Relaxed structures from a DFT study of Co(CH3CH(CH3)NC(CH2)NCH(CH3)CH3) adsorbed on Co/Si-terminated CoSi2(110)

They can include metastable forms and reference structures, such as a clean host or a free molecule. Learned potentials proposed many of the starting structures, and made any amorphous part.

A slab (C8Co41H16N2Si80), relaxed in rev-vdW-DF2 with the first 72 atoms held:
147
Lattice="13.1029 0 0 -4.3676 12.3535 0 0 0 25" pbc="T T F"
Co 0 0 6
Co 6.551 0 6
Si 2.184 0.772 6
Si 8.735 0.772 6
Si 0 2.316 6
Si 6.551 2.316 6
Co 2.184 3.088 6
Co 8.735 3.088 6
Si 4.368 3.861 6
Si 10.919 3.861 6
Si 2.184 5.405 6
Si 8.735 5.405 6
Co -2.184 6.177 6
Co 4.368 6.177 6
Si 0 6.949 6
Si 6.551 6.949 6
Si -2.184 8.493 6
Si 4.368 8.493 6
Co 0 9.265 6
Co 6.552 9.265 6
Si 2.184 10.037 6
Si 8.735 10.037 6
Si 0 11.581 6
Si 6.551 11.581 6
Co 3.276 0 7.891
Co 9.827 0 7.891
Si 5.46 0.772 7.891
Si 12.011 0.772 7.891
Si 3.276 2.316 7.891
Si 9.827 2.316 7.891
Co -1.092 3.088 7.891
Co 5.459 3.088 7.891
Si 1.092 3.861 7.891
Si 7.643 3.861 7.891
Si -1.092 5.405 7.891
Si 5.46 5.405 7.891
Co 1.092 6.177 7.891
Co 7.643 6.177 7.891
Si 3.276 6.949 7.891
Si 9.827 6.949 7.891
Si 1.092 8.493 7.891
Si 7.643 8.493 7.891
Co -3.276 9.265 7.891
Co 3.276 9.265 7.891
Si -1.092 10.037 7.891
Si 5.46 10.037 7.891
Si -3.276 11.581 7.891
Si 3.276 11.581 7.891
Co 0 0 9.783
Co 6.551 0 9.783
Si 2.184 0.772 9.783
Si 8.735 0.772 9.783
Si 0 2.316 9.783
Si 6.551 2.316 9.783
Co 2.184 3.088 9.783
Co 8.735 3.088 9.783
Si 4.368 3.861 9.783
Si 10.919 3.861 9.783
Si 2.184 5.405 9.783
Si 8.735 5.405 9.783
Co -2.184 6.177 9.783
Co 4.368 6.177 9.783
Si 0 6.949 9.783
Si 6.551 6.949 9.783
Si -2.184 8.493 9.783
Si 4.368 8.493 9.783
Co 0 9.265 9.783
Co 6.552 9.265 9.783
Si 2.184 10.037 9.783
Si 8.735 10.037 9.783
Si 0 11.581 9.783
Si 6.551 11.581 9.783
Co 9.821 0.016 11.611
Co -1.095 3.103 11.61
Si 7.674 3.849 11.631
Co 1.127 6.179 11.635
Co 3.272 9.23 11.603
Co -3.265 9.27 11.62
Si 5.436 10.065 11.644
Si 5.46 0.742 11.681
Si 12.023 0.779 11.7
Si 3.25 2.306 11.677
Si 9.843 2.319 11.668
Co 5.462 3.104 11.672
Si 1.096 3.857 11.701
Si -1.076 5.42 11.692
Si 5.419 5.441 11.685
Si 9.835 6.944 11.736
Si 1.075 8.501 11.705
Si 7.661 8.547 11.678
Si -1.075 10.018 11.708
Si -3.298 11.594 11.707
Si 3.269 11.56 11.688
Co -1.094 12.349 11.66
Si 3.316 6.919 11.75
Co 7.6 6.175 11.949
Si 2.176 0.765 13.529
Si 6.633 2.125 13.482
Co 8.754 3.087 13.469
Si 4.223 3.823 13.492
Si 10.948 3.862 13.55
Si 4.328 8.582 13.536
Co 6.545 9.453 13.495
Si 8.775 10.05 13.544
Si -0.005 11.547 13.528
Co -0.009 0.029 13.592
Si 8.769 0.75 13.577
Si -0.096 2.37 13.572
Co 2.131 3.059 13.575
Si 2.191 5.44 13.581
Co -2.068 6.218 13.566
Si 0.138 6.925 13.579
Si 6.489 7.254 13.591
Si -2.225 8.553 13.552
Co -0.004 9.236 13.6
Si 2.225 9.943 13.572
Si 6.488 11.749 13.592
Co 2.178 12.259 13.56
Co 6.441 4.34 13.662
Co 4.444 6.129 13.681
Si 8.836 5.429 13.755
N 5.971 6.496 15.159
C 6.878 5.374 15.386
N 8.267 5.716 15.45
C 6.376 4.105 15.73
H 10.935 6.104 15.665
H 4.753 7.984 15.929
H 7.076 3.354 16.1
H 5.351 3.996 16.085
H 6.98 8.926 16.077
H 9.47 4.186 16.317
C 5.538 7.328 16.345
C 9.135 5.22 16.558
C 10.371 6.109 16.627
H 10.096 7.153 16.841
C 6.645 8.236 16.871
H 4.06 5.871 16.987
H 7.523 7.679 17.215
H -2.03 5.744 17.391
C 4.878 6.469 17.416
H 6.257 8.841 17.705
H 7.551 4.563 17.937
C 8.463 5.173 17.93
H 5.592 5.793 17.907
H 4.451 7.126 18.188
H 8.213 6.177 18.298
H 9.168 4.722 18.643

A slab (C8Co41H16N2Si80), relaxed in rev-vdW-DF2 with the first 72 atoms held:
147
Lattice="13.1029 0 0 -4.3676 12.3535 0 0 0 25" pbc="T T F"
Co 0 0 6
Co 6.551 0 6
Si 2.184 0.772 6
Si 8.735 0.772 6
Si 0 2.316 6
Si 6.551 2.316 6
Co 2.184 3.088 6
Co 8.735 3.088 6
Si 4.368 3.861 6
Si 10.919 3.861 6
Si 2.184 5.405 6
Si 8.735 5.405 6
Co -2.184 6.177 6
Co 4.368 6.177 6
Si 0 6.949 6
Si 6.551 6.949 6
Si -2.184 8.493 6
Si 4.368 8.493 6
Co 0 9.265 6
Co 6.552 9.265 6
Si 2.184 10.037 6
Si 8.735 10.037 6
Si 0 11.581 6
Si 6.551 11.581 6
Co 3.276 0 7.891
Co 9.827 0 7.891
Si 5.46 0.772 7.891
Si 12.011 0.772 7.891
Si 3.276 2.316 7.891
Si 9.827 2.316 7.891
Co -1.092 3.088 7.891
Co 5.459 3.088 7.891
Si 1.092 3.861 7.891
Si 7.643 3.861 7.891
Si -1.092 5.405 7.891
Si 5.46 5.405 7.891
Co 1.092 6.177 7.891
Co 7.643 6.177 7.891
Si 3.276 6.949 7.891
Si 9.827 6.949 7.891
Si 1.092 8.493 7.891
Si 7.643 8.493 7.891
Co -3.276 9.265 7.891
Co 3.276 9.265 7.891
Si -1.092 10.037 7.891
Si 5.46 10.037 7.891
Si -3.276 11.581 7.891
Si 3.276 11.581 7.891
Co 0 0 9.783
Co 6.551 0 9.783
Si 2.184 0.772 9.783
Si 8.735 0.772 9.783
Si 0 2.316 9.783
Si 6.551 2.316 9.783
Co 2.184 3.088 9.783
Co 8.735 3.088 9.783
Si 4.368 3.861 9.783
Si 10.919 3.861 9.783
Si 2.184 5.405 9.783
Si 8.735 5.405 9.783
Co -2.184 6.177 9.783
Co 4.368 6.177 9.783
Si 0 6.949 9.783
Si 6.551 6.949 9.783
Si -2.184 8.493 9.783
Si 4.368 8.493 9.783
Co 0 9.265 9.783
Co 6.552 9.265 9.783
Si 2.184 10.037 9.783
Si 8.735 10.037 9.783
Si 0 11.581 9.783
Si 6.551 11.581 9.783
Co 9.857 0.011 11.601
Co 12.019 3.052 11.635
Co 1.078 6.174 11.606
Co 7.64 6.165 11.62
Co 3.255 9.266 11.611
Si -1.071 10.014 11.637
Si 5.424 10.047 11.645
Si 12.049 0.742 11.747
Si 5.487 0.783 11.681
Si 3.277 2.345 11.676
Si 9.814 2.325 11.706
Co 5.463 3.095 11.663
Si 1.093 3.857 11.698
Si 7.668 3.85 11.707
Si -1.098 5.379 11.682
Si 5.439 5.424 11.708
Si 3.272 6.937 11.701
Si 9.831 6.944 11.729
Si 1.093 8.479 11.671
Si 7.605 8.459 11.678
Si -3.325 11.602 11.687
Si 3.292 11.594 11.689
Co -1.104 12.348 11.67
Co -3.278 9.302 11.97
Si 2.16 0.927 13.486
Si 6.582 2.334 13.527
Si 4.365 3.879 13.529
Si 8.671 5.418 13.544
Co 10.91 6.043 13.549
Si -0.004 6.906 13.537
Si 6.558 6.904 13.545
Co 0.01 9.25 13.47
Co 6.37 9.197 13.497
Si 0.208 11.572 13.488
Si 6.453 11.581 13.532
Co 6.638 0.041 13.561
Si 8.839 0.758 13.573
Si -0.034 2.293 13.581
Co 8.761 3.097 13.601
Co 2.19 3.151 13.57
Si 10.989 3.733 13.585
Si 2.103 5.479 13.572
Co 4.34 6.185 13.595
Si 4.181 8.507 13.597
Si 2.217 10.017 13.583
Si 8.424 9.978 13.611
Co -1.947 11.036 13.669
Co -4.313 12.293 13.673
Si -2.147 8.355 13.783
N 8.964 10.745 15.166
N -2.553 8.885 15.431
C -2.761 10.3 15.372
C -1.771 11.23 15.743
H 7.126 11.309 15.918
H 10.645 6.193 16.035
H -0.822 10.863 16.133
H -2.054 12.229 16.077
H -0.241 7.397 16.313
H 7.369 8.838 16.287
C 8.054 10.904 16.358
H 9.138 6.926 16.639
C -2.217 8.238 16.722
H 0.062 0.54 16.83
C 10.222 6.867 16.806
H -0.188 9.076 16.897
C -0.712 8.116 17
C 7.691 9.584 17.031
C 8.587 11.94 17.338
H -2.645 8.893 17.501
H 8.522 9.166 17.614
H 6.853 9.757 17.723
H 10.415 6.402 17.785
H -3.6 11.594 17.842
H -0.555 7.752 18.027
H 7.829 12.126 18.113

A slab (C8Co41H16N2Si80), relaxed in rev-vdW-DF2 with the first 72 atoms held:
147
Lattice="13.1029 0 0 -4.3676 12.3535 0 0 0 25" pbc="T T F"
Co 0 0 6
Co 6.551 0 6
Si 2.184 0.772 6
Si 8.735 0.772 6
Si 0 2.316 6
Si 6.551 2.316 6
Co 2.184 3.088 6
Co 8.735 3.088 6
Si 4.368 3.861 6
Si 10.919 3.861 6
Si 2.184 5.405 6
Si 8.735 5.405 6
Co -2.184 6.177 6
Co 4.368 6.177 6
Si 0 6.949 6
Si 6.551 6.949 6
Si -2.184 8.493 6
Si 4.368 8.493 6
Co 0 9.265 6
Co 6.552 9.265 6
Si 2.184 10.037 6
Si 8.735 10.037 6
Si 0 11.581 6
Si 6.551 11.581 6
Co 3.276 0 7.891
Co 9.827 0 7.891
Si 5.46 0.772 7.891
Si 12.011 0.772 7.891
Si 3.276 2.316 7.891
Si 9.827 2.316 7.891
Co -1.092 3.088 7.891
Co 5.459 3.088 7.891
Si 1.092 3.861 7.891
Si 7.643 3.861 7.891
Si -1.092 5.405 7.891
Si 5.46 5.405 7.891
Co 1.092 6.177 7.891
Co 7.643 6.177 7.891
Si 3.276 6.949 7.891
Si 9.827 6.949 7.891
Si 1.092 8.493 7.891
Si 7.643 8.493 7.891
Co -3.276 9.265 7.891
Co 3.276 9.265 7.891
Si -1.092 10.037 7.891
Si 5.46 10.037 7.891
Si -3.276 11.581 7.891
Si 3.276 11.581 7.891
Co 0 0 9.783
Co 6.551 0 9.783
Si 2.184 0.772 9.783
Si 8.735 0.772 9.783
Si 0 2.316 9.783
Si 6.551 2.316 9.783
Co 2.184 3.088 9.783
Co 8.735 3.088 9.783
Si 4.368 3.861 9.783
Si 10.919 3.861 9.783
Si 2.184 5.405 9.783
Si 8.735 5.405 9.783
Co -2.184 6.177 9.783
Co 4.368 6.177 9.783
Si 0 6.949 9.783
Si 6.551 6.949 9.783
Si -2.184 8.493 9.783
Si 4.368 8.493 9.783
Co 0 9.265 9.783
Co 6.552 9.265 9.783
Si 2.184 10.037 9.783
Si 8.735 10.037 9.783
Si 0 11.581 9.783
Si 6.551 11.581 9.783
Co 3.269 0.011 11.612
Si 12.052 0.76 11.625
Co 5.505 3.092 11.636
Co 7.645 6.135 11.618
Co 1.095 6.168 11.644
Co -3.288 9.303 11.616
Co 9.834 0.029 11.68
Si 5.46 0.769 11.692
Si 3.288 2.332 11.697
Si 9.769 2.365 11.689
Si 1.094 3.846 11.709
Si 5.444 5.41 11.708
Si -1.09 5.453 11.682
Si 3.288 6.93 11.702
Si 9.807 6.988 11.655
Si 1.077 8.502 11.7
Si 7.641 8.471 11.688
Co 3.279 9.263 11.674
Si -1.083 10.042 11.699
Si 5.466 10.019 11.676
Si -3.28 11.613 11.71
Si 3.258 11.581 11.678
Co 11.963 3.074 11.783
Si 7.704 3.834 11.784
Co 0.006 0.086 13.545
Si 8.609 0.732 13.52
Si 10.957 4.111 13.531
Si 2.178 5.399 13.534
Co -2.218 6.345 13.515
Si 0.008 6.985 13.509
Si 4.403 8.446 13.517
Si 2.156 10.057 13.515
Si 6.605 11.413 13.499
Si 2.239 0.75 13.567
Co 10.843 1.285 13.646
Si 6.549 2.354 13.578
Co 2.208 3.081 13.579
Si 4.429 3.809 13.569
Si 8.709 5.491 13.582
Co 4.361 6.142 13.587
Si 6.588 6.881 13.566
Si -2.253 8.643 13.587
Co 6.569 9.205 13.556
Co -0.012 9.289 13.585
Si 8.789 10.069 13.581
Si -0.073 11.632 13.565
Co 2.143 12.347 13.564
Si -0.011 2.458 13.69
Co 8.889 3.095 13.757
N 11.886 3.37 15.024
C 10.824 2.409 15.436
H 0.153 4.817 15.53
N 9.58 2.965 15.63
C 11.218 1.072 15.693
H 12.262 0.858 15.942
H 10.979 5.803 15.915
H 6.946 3.495 15.971
C -0.609 4.242 16.092
H 10.499 0.394 16.156
H 8.323 1.415 16.365
C 8.709 2.412 16.687
H 0.842 2.72 16.661
C -1.59 5.234 16.701
C 7.52 3.348 16.896
C 0.111 3.396 17.134
H 7.875 4.335 17.232
H 10.759 4.742 17.328
H -1.034 5.961 17.312
H -0.594 2.797 17.729
H 6.842 2.937 17.658
H 0.66 4.055 17.822
H 10.329 1.616 17.972
C 9.43 2.242 18.032
H 9.717 3.222 18.442
H 8.742 1.77 18.748

A slab (C8Co41H16N2Si80), relaxed in rev-vdW-DF2 with the first 72 atoms held:
147
Lattice="13.1029 0 0 -4.3676 12.3535 0 0 0 25" pbc="T T F"
Co 0 0 6
Co 6.551 0 6
Si 2.184 0.772 6
Si 8.735 0.772 6
Si 0 2.316 6
Si 6.551 2.316 6
Co 2.184 3.088 6
Co 8.735 3.088 6
Si 4.368 3.861 6
Si 10.919 3.861 6
Si 2.184 5.405 6
Si 8.735 5.405 6
Co -2.184 6.177 6
Co 4.368 6.177 6
Si 0 6.949 6
Si 6.551 6.949 6
Si -2.184 8.493 6
Si 4.368 8.493 6
Co 0 9.265 6
Co 6.552 9.265 6
Si 2.184 10.037 6
Si 8.735 10.037 6
Si 0 11.581 6
Si 6.551 11.581 6
Co 3.276 0 7.891
Co 9.827 0 7.891
Si 5.46 0.772 7.891
Si 12.011 0.772 7.891
Si 3.276 2.316 7.891
Si 9.827 2.316 7.891
Co -1.092 3.088 7.891
Co 5.459 3.088 7.891
Si 1.092 3.861 7.891
Si 7.643 3.861 7.891
Si -1.092 5.405 7.891
Si 5.46 5.405 7.891
Co 1.092 6.177 7.891
Co 7.643 6.177 7.891
Si 3.276 6.949 7.891
Si 9.827 6.949 7.891
Si 1.092 8.493 7.891
Si 7.643 8.493 7.891
Co -3.276 9.265 7.891
Co 3.276 9.265 7.891
Si -1.092 10.037 7.891
Si 5.46 10.037 7.891
Si -3.276 11.581 7.891
Si 3.276 11.581 7.891
Co 0 0 9.783
Co 6.551 0 9.783
Si 2.184 0.772 9.783
Si 8.735 0.772 9.783
Si 0 2.316 9.783
Si 6.551 2.316 9.783
Co 2.184 3.088 9.783
Co 8.735 3.088 9.783
Si 4.368 3.861 9.783
Si 10.919 3.861 9.783
Si 2.184 5.405 9.783
Si 8.735 5.405 9.783
Co -2.184 6.177 9.783
Co 4.368 6.177 9.783
Si 0 6.949 9.783
Si 6.551 6.949 9.783
Si -2.184 8.493 9.783
Si 4.368 8.493 9.783
Co 0 9.265 9.783
Co 6.552 9.265 9.783
Si 2.184 10.037 9.783
Si 8.735 10.037 9.783
Si 0 11.581 9.783
Si 6.551 11.581 9.783
Co 9.803 0.045 11.613
Co 12.007 3.077 11.608
Si 7.691 3.875 11.64
Co 1.114 6.176 11.644
Co -3.243 9.228 11.61
Co 3.292 9.241 11.612
Si 5.443 0.76 11.671
Si 12.003 0.758 11.688
Si 3.26 2.314 11.682
Si 9.814 2.354 11.716
Co 5.477 3.132 11.691
Si 1.085 3.854 11.687
Si -1.092 5.396 11.703
Si 5.406 5.456 11.678
Si 3.312 6.944 11.749
Si 9.83 6.915 11.723
Si 1.097 8.497 11.708
Si 7.678 8.558 11.669
Si -1.07 10.007 11.71
Si 5.449 10.092 11.652
Si -3.302 11.55 11.69
Si 3.271 11.566 11.682
Co -1.114 12.351 11.687
Co 7.577 6.189 11.801
Si 2.044 0.759 13.517
Si 6.608 2.159 13.475
Co 2.119 3.057 13.543
Si 4.213 3.881 13.514
Si 6.583 7.327 13.528
Co 6.648 9.59 13.507
Si 0.04 11.518 13.503
Co 2.189 12.304 13.529
Si 8.753 0.84 13.582
Si -0.085 2.265 13.575
Co 8.748 3.204 13.562
Si 11.006 3.787 13.578
Si 2.206 5.444 13.585
Co 10.917 6.113 13.593
Si 0.03 6.881 13.569
Si -2.18 8.458 13.558
Si 4.412 8.646 13.569
Co 0.016 9.211 13.582
Si 8.925 9.947 13.58
Si 2.237 9.98 13.568
Co 8.615 12.223 13.571
Co 6.462 4.364 13.698
Si 8.666 5.573 13.723
Co 4.512 6.254 13.654
Si 6.342 11.851 13.683
N 7.489 6.555 15.019
C 6.413 5.629 15.46
H 8.897 7.972 15.507
C 5.085 6.216 15.648
N 6.813 4.385 15.739
H 6.375 1.567 15.897
H 5.064 7.231 16.052
C 8.194 7.35 16.093
H 4.374 5.567 16.167
H 6.673 8.914 16.188
H 4.939 3.525 16.326
H 9.69 5.799 16.424
C 5.991 3.583 16.677
C 6.546 2.171 16.802
C 7.282 8.292 16.867
H 7.63 2.202 16.991
C 9.014 6.446 17.004
H 7.906 8.973 17.465
H 6.053 1.646 17.634
H 8.374 5.806 17.624
H 6.615 7.753 17.556
H 9.629 7.072 17.668
H 5.707 5.301 18.028
C 6.021 4.25 18.06
H 7.036 4.197 18.482
H 5.344 3.712 18.739
